DFT results

Within rev-vdW-DF2 on r²SCAN+rVV10 geometries, one Xe atom in amorphous SiOC (9 at.% C, no H, modeled as Si<sub>42</sub>C<sub>10</sub>O<sub>64</sub>) (guest in the most stable position of one cell, its centre 3.56 Å from the nearest atom of the empty glass, nearest guest–host pair Xe–O at 3.57 Å) (remark: not checked against measurements; the glass is a bond-switching model) is found to have a solution energy (relative to the free gas, negative if bound) of -0.38 eV.

Within RPBE on rescaled r²SCAN geometries, H trapped at a vacancy of Zr in ZrSi2 (space group Cmcm) (H next to 1 Si and 1 Zr, including the vacancy's formation, H taken from H2 gas, removed Zr referred to the pure element) (remark: not checked against measurements) is found to have a heat of solution without zero-point correction of 4.00 eV.

Within PBEsol on r²SCAN geometries, an additional indium atom in the amorphous Al<sub>3</sub>O<sub>3</sub>N matrix (q = +1, midgap Fermi level, mean over the most stable site in each supercell) (remark: not checked against measurements; a learned potential made the glass) is found to have a formation energy with μ_In = E(bulk In) of 1.32 eV and a solution energy with a gas-phase In atom as reference of -1.40 eV.

an additional potassium atom in the amorphous Si<sub>2</sub>N<sub>2</sub>O matrix (q = +1, midgap Fermi level, mean over the most stable site in each supercell) was studied in r2SCAN (remark: not checked against measurements; a learned potential made the glass; the guest binds to a flaw of the glass in some cells; the glass settled further in some cells), where its formation energy with μ_K = E(bulk K) equals -1.40 eV and its solution energy with a gas-phase K atom as reference equals -2.25 eV.

One HF molecule in non-crystalline sp² BN (guest in the most stable position of one cell, its centre 2.66 Å from the nearest atom of the empty glass, nearest guest–host pair H–N at 1.68 Å) was studied in r²SCAN on r²SCAN+rVV10 geometries (remark: not checked against measurements; the glass is a bond-switching model; for the intact gas, which may also react with the glass), where its solution energy (relative to the free gas, negative if bound) equals -0.48 eV.

Within r²SCAN+rVV10, one Kr atom in amorphous HfO2 (at one cell's lowest site, centred 1.94 Å from the nearest atom of the undisturbed glass, closest contact Kr to O 2.70 Å) (remark: not checked against measurements; a learned potential made the glass; bonds of the glass change) is found to have a solution energy (relative to the free gas, negative if bound) of 2.22 eV and a zero-point energy correction to the solution energy of 0.03 eV.

Within rev-vdW-DF2 on r²SCAN+rVV10 geometries, one triplet O2 molecule in organosilicate glass (SiCOH) with one methyl group to each Si (modelled as Si22C22O33H66) (at one cell's lowest site, centred 1.1 Å from the nearest atom of the undisturbed glass, closest contact O to H 2.60 Å) (remark: not checked against measurements; the glass is a bond-switching model; the search can miss sites where the gas takes an electron or reacts) is found to have a solution energy (relative to the free gas, negative if bound) of -0.15 eV.

A copper atom occupying a tungsten lattice site in WN (space group Pm-3m, No. 221) (rich limits from the elemental reference phases or the onset of spontaneous vacancy formation, neglecting secondary compound phases) was studied in RPBE on r²SCAN geometries (remark: not checked against measurements), where its E<sub>sol</sub>(Cu), W-rich, μ_Cu = E<sub>bulk</sub>(Cu) equals 2.94 eV and its E<sub>sol</sub>(Cu), N-rich, μ_Cu = E<sub>bulk</sub>(Cu) equals 2.46 eV.

Ag on N's site in TiAlN2 (space group I41/amd) (an ordered alloy) was studied in PBEsol on r²SCAN geometries (remark: not checked against measurements), where its dissolution energy of Ag with bulk Ag and N<sub>2</sub> as reference states equals 10.25 eV.

Within r2SCAN, Si on Ti's site in TiB2 (space group P6/mmm) (rich limits set by the pure elements or spontaneous vacancies, ignoring other compounds) (remark: not checked against measurements; may not be converged with the cell's size) is found to have an E<sub>sol</sub>(Si), Ti-rich, μ_Si = E<sub>bulk</sub>(Si) of 6.37 eV and an E<sub>sol</sub>(Si), B-rich, μ_Si = E<sub>bulk</sub>(Si) of 3.00 eV.

Within r²SCAN on r²SCAN+rVV10 geometries, one H2O molecule in bond-switching model of amorphous SiO<sub>2</sub> at normal density (guest in the most stable position of one cell, its centre 2.67 Å from the nearest atom of the empty glass, nearest guest–host pair H–O at 1.87 Å) (remark: not checked against measurements; the glass is a bond-switching model) is found to have a solution energy (relative to the free gas, negative if bound) of -0.41 eV.

Cl bound to the N vacancy in Ta<sub>2</sub>N (space group P-31m, No. 162) (lowest-energy N site, Cl coordinated by 6 Ta, vacancy formation energy included, Cl referenced to Cl<sub>2</sub> gas and N to the pure element) was studied in PBEsol on rescaled r²SCAN geometries (remark: not checked against measurements), where its heat of solution without zero-point correction equals 5.98 eV and its solution energy including r2SCAN zero-point energy equals 6.03 eV.

an additional lanthanum atom in the amorphous TaN matrix (largest interstitial voids as initial sites, relaxed, arithmetic mean over sites) was studied in PBEsol on r²SCAN geometries (remark: not checked against measurements; a learned potential made the glass), where its formation energy with μ_La = E(bulk La) equals -0.71 eV.

One triplet O2 molecule in hydrogenated amorphous carbon (a-C:H) with 36% H (modelled as C96H54) (at one cell's lowest site, centred 2.63 Å from the nearest atom of the undisturbed glass, closest contact O to H 2.55 Å) was studied in r²SCAN on r²SCAN+rVV10 geometries (remark: not checked against measurements; the glass is a bond-switching model; the search can miss sites where the gas takes an electron or reacts; another electronic state may be lower), where its solution energy (relative to the free gas, negative if bound) equals -0.09 eV.

Within r²SCAN+rVV10 on rescaled r²SCAN geometries, H trapped at a vacancy of Zr in ZrN (space group Fm-3m) (H next to 1 N, including the vacancy's formation, H taken from H2 gas, removed Zr referred to the pure element) (remark: not checked against measurements) is found to have a heat of solution without zero-point correction of 3.44 eV and a solution energy including r2SCAN zero-point energy of 3.58 eV.

The cobalt interstitial in Nb<sub>4</sub>N<sub>3</sub> (space group I4/mmm, No. 139) was studied in optB86b-vdW on r²SCAN geometries (remark: not checked against measurements), where its heat of solution of Co from bulk cobalt equals 2.18 eV.